CrTeBr (Pmmn) | r2SCAN+rVV10 | energy of formation: -0.71 eV per atom
monoclinic rubidium tantalate | r2SCAN | energy of formation: -2.85 eV per atom
beta′-molybdenum trioxide | r2SCAN+U+rVV10 | energy of formation: -1.88 eV per atom [lab value: MoO3 (molybdite, Pnma): formation enthalpy -745.2 kJ/mol (298.15 K)]
Y₃HfGa₁₂ (P4/mmm) | r2SCAN | energy of formation: -0.50 eV per atom
Ti₇Ta₈SnC₁₆ (P-1) | r2SCAN | energy of formation: -0.69 eV per atom
scheelite holmium orthovanadate | r2SCAN | energy of formation: -3.30 eV per atom
Ra₄SrHf₅O₁₅ (R-3m) | r2SCAN | energy of formation: -3.57 eV per atom
PbVTeO₆ (P-31c) | r2SCAN+U | energy of formation: -1.72 eV per atom
R-phase nitinol (P-3) | r2SCAN | energy of formation: -0.37 eV per atom [lab value: TiNi (phase not stated): formation enthalpy -67 kJ/mol (298 K)]
CaInI₃ (Cmcm) | r2SCAN+rVV10 | energy of formation: -1.30 eV per atom
MnZrI₆ (P-31c) | r2SCAN+rVV10 | energy of formation: -0.97 eV per atom
LiNiCoO₄ (Imma) | r2SCAN | energy of formation: -1.48 eV per atom